Simulation summary

Crystal; Case; Theory; Remark; Energy change per molecule on reaction of the gas with the uncoated surface (negative if energy is released) [eV]
bare Al(111); ordered monolayer of the carboxylic acid C12H22O2 (R-COOH → RCOO* + ½ H2, R = undec-10-enyl), 3.63 molecules per nm², 1 per cell; optB88-vdW on rev-vdW-DF2 geometries; "not checked against measurements; a thicker slab binds a little more weakly"; -3.09
H-terminated Si(111) (one H per surface Si atom); ordered monolayer of the alkene C8H7F9 (Si-H* + R-CH=CH2 → Si-CH2CH2R*, R = 1H,1H,2H,2H-perfluorohexyl), 3.13 molecules per nm², 2 per cell; optB88-vdW on rev-vdW-DF2 geometries; not checked against measurements; -2.10